Simulation summary

compound; space group; case; functional; average DOS within approximately ±0.4 eV of the Fermi level [states/eV per atom]; spin polarisation in the vicinity of the Fermi level [%]; total magnetic moment per cell [Bohr magnetons]; largest atomic spin magnetic moment [Bohr magnetons]
Pd5CrP; P4/mmm; Cr_i (q = 0) defect, cell size N_atoms = 28; r²SCAN; 0.553; 63.67; 19.33; 3.469